[HSE06@PBE] monoclinic Ge4SSe2Te in Pm, applied [100]–[010] shear of +3.38%: computed band gap = 0.99 eV
[revPBE+D3] chalcopyrite MgSiAs2 in I-42d: incompressibility = 63 GPa
[DFT-LDA] tetragonal MgSbBiS in P4/nmm, under 3 GPa: average DOS within approximately ±0.2 eV of the Fermi level = 0.124 states/eV per atom
[PBE+U] TiZrO4 in Cmmm: V/N = 12.0 Å³/atom